Computed values

AuCuNi₃Sn₂ (P1), neutral V_Cu, 35-atom cell, from the pure elements by optB88-vdW (remark: doubtful: it includes the strain energy of another functional's geometry) => formation energy 0.70 eV
Sc₃Si (Pnma) by PBEsol => formation energy -0.48 eV/atom
FePtCu₂ (I-4m2), neutral V_Fe, 32-atom cell, from the pure elements by r²SCAN => formation energy 0.97 eV
Ti₂As (I4/mmm), (001) surface, 21.1 Å film by BEEF-vdW => work function 3.42 eV
Ta₂Mo₃ (I4/mmm), Re_Mo (14-fold site), 1 in 15 by r²SCAN => density of states within about 0.4 eV of the Fermi level 0.490 states/eV per atom
Y3Sc2AlN6 (C2/m), (010) surface, 9.8 Å film by r²SCAN => ionization energy 3.12 eV
BaCaCo₅Ge₄ (Cm) by PET-OMat-S (machine-learned potential) => volume 18.1 Å³/atom
InGaAl₂P₄ (I-42m), (100) surface, 8.4 Å film by HSE06 => electron affinity 4.05 eV